Simulation summary

At the dielectric-dependent r²SCAN hybrid on r²SCAN geometries level, chlorine on the carbon sublattice at a threading edge dislocation with b = 1/3⟨11-20⟩ in SiC (silicon carbide) (P6₃mc) (4H stacking, [0001] line with b = 1/3⟨11-20⟩, glide on (11̄00), lowest-energy reconstruction found for the core, single defect per 10.1 Å length of dislocation) (remark: the same calculation in r2SCAN missed its lab check in Si; may not be converged with the cell's size; a better reconstructed core would probably bind less) shows a binding energy to the dislocation (positive if they attract, Fermi level at mid-gap, charge +1 at the core and +3 in the bulk) of 6.12 eV.
At the HSE06 on r²SCAN geometries level, substitutional Ni on the In site at the P-core 30° Shockley partial in InP (indium phosphide) (F4̄3m) (Burgers vector 1/6⟨112⟩, line along ⟨110⟩, glide plane (111), core structure: glide set, with its core atoms paired along the line, one defect per 16.7 Å of line) (remark: the same calculation in r2SCAN missed its lab check in Si; includes the potential of a charged line, which depends on the cell) shows a binding energy to the dislocation (positive if they attract, charge -1) of 0.47 eV.
According to HSE06 on r²SCAN geometries, cadmium replacing silicon at the Shockley partial of 30° character in Si (silicon) (Fd3̄m) (Burgers vector 1/6⟨112⟩, line along ⟨110⟩, glide plane (111), core structure: glide set, with its core atoms paired along the line, one defect per 15.4 Å of line) (remark: the same calculation in r2SCAN missed its lab check) has a binding energy to the dislocation (positive if they attract, Fermi level at mid-gap, charge 0 at the core and -1 in the bulk) of 1.19 eV, a binding energy to the dislocation (positive if they attract, charge 0) of 1.30 eV and a binding energy to the dislocation (positive if they attract, charge -1) of 0.98 eV.